Calculated properties

rhombohedral ordered Ta0.5Nb0.5C (space group R-3m), neutral V_Nb center, 32-atom cell; PBE; average outward breathing displacement of the defect's nearest neighbours 0.037 Å; greatest distance moved by any host atom 0.070 Å
wurtzite GaN, neutral V_Ga center, 36-atom cell; PBE; average outward breathing displacement of the defect's nearest neighbours 0.203 Å; greatest distance moved by any host atom 0.219 Å
rhombohedral ordered AlP0.5As0.5 (space group R3m), neutral P_As center, 52-atom cell; PBE; average outward breathing displacement of the defect's nearest neighbours -0.067 Å; greatest distance moved by any host atom 0.068 Å
trigonal TaNbN (space group P3m1), neutral V_N center, 27-atom cell; PBEsol; average outward breathing displacement of the defect's nearest neighbours 0.036 Å; greatest distance moved by any host atom 0.048 Å
monoclinic ordered Ga0.2Al0.8As0.6Sb0.4 (space group Cm), neutral As_Al center (site 2 of 4), 30-atom cell; PBE; average outward breathing displacement of the defect's nearest neighbours 0.128 Å; greatest distance moved by any host atom 0.161 Å
2H-WS2, neutral W_S center, 24-atom cell; rev-vdW-DF2; average outward breathing displacement of the defect's nearest neighbours -0.075 Å; greatest distance moved by any host atom 0.090 Å
orthorhombic ordered Ge1.5Si1.5N4 (space group Imm2), neutral V_N center (site 3 of 4), 28-atom cell; PBE; average outward breathing displacement of the defect's nearest neighbours 0.030 Å; greatest distance moved by any host atom 0.127 Å
Al4PAs2Sb (space group P3m1), neutral As vacancy (site 1 of 2), 32-atom cell; r2SCAN; average outward breathing displacement of the defect's nearest neighbours -0.345 Å; greatest distance moved by any host atom 1.030 Å
ScAl3O6 (space group R3), neutral Al vacancy (site 3 of 3), 40-atom cell; PBEsol; average outward breathing displacement of the defect's nearest neighbours 0.183 Å; greatest distance moved by any host atom 0.374 Å
orthorhombic HfWTi2O8 (space group Cmm2), neutral V_Ti center (site 2 of 2), 24-atom cell; PBEsol; average outward breathing displacement of the defect's nearest neighbours 0.159 Å; greatest distance moved by any host atom 0.247 Å
2H-SiC, neutral V_C center, 36-atom cell; PBEsol; average outward breathing displacement of the defect's nearest neighbours -0.028 Å; greatest distance moved by any host atom 0.039 Å
orthorhombic Hf2ZrCN2 (space group Imm2), neutral V_C center, 30-atom cell; PBE; average outward breathing displacement of the defect's nearest neighbours 0.082 Å; greatest distance moved by any host atom 0.097 Å